We ran WC on a (110)-oriented YNpSb2 surface in P4/mmm (film thickness 6.1 Å) and found that its density of states within about 0.2 eV of the Fermi level is 1.576 states/eV per atom, its spin polarisation near the Fermi level is 95.97 % and its largest spin moment on one atom is 3.709 μB.
When a (110)-oriented CrIrAl2 surface in Fm-3m (film thickness 4.2 Å) is calculated with LDA, the density of states within about 0.2 eV of the Fermi level is 0.596 states/eV per atom, the spin polarisation near the Fermi level is 8.49 % and the largest spin moment on one atom is 3.401 μB.
When a (100)-oriented SrZn3 surface in Pmmn (film thickness 4.3 Å) is calculated with HSE (remark: doubtful), the density of states within about 0.2 eV of the Fermi level is 0.523 states/eV per atom.
When a (010) film of BaIr2Sn2 (about 12 Å thick (on the ordered crystal's own axes), with Pb for the outermost Sn) is calculated with GGA-PBEsol, the density of states within about 0.2 eV of the Fermi level is 0.602 states/eV per atom.
When a (100)-oriented Zr2ZnN surface in Cmcm (film thickness 8.1 Å) is calculated with HISS, the density of states within about 0.2 eV of the Fermi level is 0.500 states/eV per atom.
When a (010)-oriented VRh5 surface in Cmmm (film thickness 5.6 Å) is calculated with LDA (VWN), the density of states within about 0.2 eV of the Fermi level is 0.979 states/eV per atom.
When a (010)-oriented CoRhAs2 surface in P21/m (film thickness 7.0 Å) is calculated with r²SCAN (remark: doubtful), the density of states within about 0.2 eV of the Fermi level is 0.618 states/eV per atom.
We ran r2SCAN+D3(BJ) on the (110) surface of Ti4AgAl5 in P4/mmm (4.0 Å film) and found that its density of states within about 0.2 eV of the Fermi level is 1.351 states/eV per atom.
We ran HSE12s on a (100)-oriented NiNbGe2 surface in P4/nmm (film thickness 11.0 Å) and found that its density of states within about 0.2 eV of the Fermi level is 0.244 states/eV per atom, its spin polarisation near the Fermi level is 35.48 % and its largest spin moment on one atom is 1.040 μB.
We ran GGA-PBEsol on a (10-10)-oriented ScZr2N3 surface in P-3m1 (film thickness 8.3 Å) and found that its density of states within about 0.2 eV of the Fermi level is 0.442 states/eV per atom.
When Nb5W4Al in P4/mmm is calculated with HSE, the density of states within about 0.2 eV of the Fermi level is 0.371 states/eV per atom.
When a (11-20)-oriented Mo3Ru2Ni surface in P-6m2 (film thickness 5.4 Å) is calculated with GGA-PBEsol, the density of states within about 0.2 eV of the Fermi level is 1.214 states/eV per atom.
We ran optB86b-vdW on FeCo2Pt in P4mm and found that its density of states within about 0.2 eV of the Fermi level is 0.908 states/eV per atom, its mean Fermi velocity is 3.262 10⁵ m/s, its spin polarisation near the Fermi level is -54.56 % and its largest spin moment on one atom is 2.657 μB.
We ran r²SCAN on the (10-11) surface of Sc4S in R-3m (8.8 Å film) (remark: doubtful: the cells may differ in a second way, such as a distortion that only some of them made, so their differences needn't come from the stated change) and found that its density of states within about 0.2 eV of the Fermi level is 1.293 states/eV per atom.
We ran GGA-PBEsol on BaCaGa in P4/nmm and found that its density of states within about 0.2 eV of the Fermi level is 1.685 states/eV per atom, its shear modulus (Hill average) is 7.38 GPa, its Young's modulus (Hill average) is 19.87 GPa, its elastic constant C11 is 29.68 GPa, its elastic constant C12 is 19.58 GPa and its elastic constant C13 is 16.93 GPa.
When UOS in P4/nmm is calculated with GGA-PBEsol (remark: doubtful), the density of states within about 0.2 eV of the Fermi level is 2.165 states/eV per atom and the spin polarisation near the Fermi level is 95.02 %.
We ran LDA on a (110)-oriented WSnS3Se surface in Imm2 (film thickness 10.2 Å) and found that its density of states within about 0.2 eV of the Fermi level is 0.432 states/eV per atom.
We ran r2SCAN+SOC on Cs2HgF6 in Fm-3m (remark: doubtful: the cells may be in different spin or electronic states, so their differences needn't come from the stated change) and found that its density of states within about 0.2 eV of the Fermi level is 1.131 states/eV per atom.
When a (11-20)-oriented AgAuPdSn surface in P3m1 (film thickness 6.2 Å) is calculated with HSE03, the density of states within about 0.2 eV of the Fermi level is 0.323 states/eV per atom.
When a (100)-oriented ordered PtGe0.5Sn0.5 surface in Pmmn (film thickness 11.9 Å) is calculated with HSE (remark: doubtful), the density of states within about 0.2 eV of the Fermi level is 0.267 states/eV per atom.
We ran rVV10 on a sheet of MnPdTe2 in R3m (N = 3 layers) and found that its density of states within about 0.2 eV of the Fermi level is 0.481 states/eV per atom, its spin polarisation near the Fermi level is 32.87 % and its largest spin moment on one atom is 3.727 μB.
We ran HSE on a (101)-oriented Mg4Pd5Au surface in P4/mmm (film thickness 12.6 Å) and found that its density of states within about 0.2 eV of the Fermi level is 0.252 states/eV per atom.
When a (110)-oriented MgNbPt2 surface in P4/mmm (film thickness 4.0 Å) is calculated with GGA-PBEsol, the density of states within about 0.2 eV of the Fermi level is 0.794 states/eV per atom.
We ran GGA-PBEsol on a (10-11)-oriented Ba2CuZn surface in P63/mmc (film thickness 11.2 Å) and found that its density of states within about 0.2 eV of the Fermi level is 0.966 states/eV per atom.